Simulation summary

Compound, Symmetry, Functional, Result
Mo3MnB3, Cmcm, r²SCAN, electron occupation of the 4d subshell per molybdenum atom 5.1; occupied Mo 4d band centre relative to E_F -3.52 eV; electron occupation of the 3d subshell per manganese atom 5.8; occupied Mn 3d band centre relative to E_F -2.62 eV; electron occupation of the 2p subshell per boron atom 2.5; occupied B 2p band centre relative to E_F -4.84 eV
Br2EuNiO2Sr, #107, r2SCAN+U, electron occupation of the 5d subshell per europium atom 1.0; DOS-weighted average of E − E_VBM over occupied Eu 5d states -5.16 eV; electron occupation of the 4f subshell per europium atom 6.9; DOS-weighted average of E − E_VBM over occupied Eu 4f states -0.11 eV; electron occupation of the 3d subshell per nickel atom 8.3; DOS-weighted average of E − E_VBM over occupied Ni 3d states -5.08 eV
Pd12Sb7Sr2, #147, r²SCAN, average QTAIM atomic volume of Sr 18.8 Å^3; average QTAIM atomic volume of Pd 19.4 Å^3; average QTAIM atomic volume of Sb 21.5 Å^3
Au4Mg4Sr3, #71, r²SCAN, electron occupation of the 5d subshell per gold atom 9.9; occupied Au 5d band centre relative to E_F -4.90 eV